Ga₂O₃ [Pnma, orthorhombic]
functional: mBJ
calculated band-gap energy: 4.01 eV
experiment: Ga2O3 (β, C2/m): band gap = 4.8 eV (298 K)